Mn(MeCp)(CO)3 adsorbed on α-cristobalite SiO2(101) with 4.9 single silanols per nm², coverage 0.61 per nm², intact / rev-vdW-DF2//r²SCAN+rVV10 (remark: the same calculation in r2SCAN+rVV10 missed its lab check) / adsorption energy (negative if bound): -0.65 eV